Computed values

HSE06 gives MgZnBe2Te4 (Pc) a theoretical min. direct gap of 2.89 eV and a bandgap calculated with spin–orbit coupling (SOC) of 2.58 eV. r2SCAN with spin-orbit coupling predicts that NaNbTe2 (P-6m2) (temperature: 300, doping: 20) has a conductivity effective mass at an electron concentration of 10²⁰ cm⁻³ and 300 K of 0.55 m₀, a doping-optimized n-type power factor at 300 K for a 10 fs scattering time of 18.2 μW/(cm K²), a best-axis power factor S²σ at optimal electron doping at 300 K for a relaxation time of 10 fs of 25.6 μW/(cm K²), a conductivity effective mass at a hole concentration of 10²⁰ cm⁻³ and 300 K of 0.70 m₀, a (S²σ)_max for hole doping (CRTA, τ = 10 fs, T = 300 K) of 8.7 μW/(cm K²) and a maximum p-type power factor along the best axis at 300 K (τ = 10 fs) of 9.4 μW/(cm K²). r2SCAN+rVV10 gives K2MgSe2 (Ibam) a ΔH_f of -1.5 eV atom⁻¹. Experiment gives Nb2O5 (phase not stated) a formation enthalpy of -1905 kJ/mol, or -2.821 eV/atom (298 K). r2SCAN predicts that Nb2O5 (P21/c) has a ΔH_f of -2.9 eV atom⁻¹. PBEsol predicts that the (011) surface of HfMo7N12 (Cm) has a γ_surf of 1.9 J m-2. HSE06, as a correction to r2SCAN+rVV10 gives a (010) slab of Cd5Zn(SH)S5Cl (Cmc21) an IP (HSE06) of 7.49 eV and a HSE06 electron affinity of the most stable surface of 5.07 eV. r2SCAN predicts that a (100) slab of FeSiAsP (Pnma) (no spin) has a γ_surf of 1.3 J m-2. r2SCAN predicts that Sc2Hf4GeSe12 (C2/m) has a net magnetization of 0.0 μ_B/atom. r2SCAN+D4 gives AlGeTe (R-3m) a density of 4.45 g cm⁻³ and a formation energy with respect to competing phases of -36 meV atom⁻¹. r2SCAN gives BaYGe (Pnma) a cell volume per atom of 32 Å^3/atom. HSE06 predicts that DyYF6 (P321) has a ΔH_f of -4.3 eV atom⁻¹. r2SCAN predicts that Na3Mg2Zr8Cd3N4 (P-6m2) has a density of 5.15 g cm⁻³, a formation energy with respect to competing phases of 41 meV atom⁻¹, an atomization energy per atom of 4.55 eV atom⁻¹ and a DOS at the Fermi level of 0.37 per eV per atom.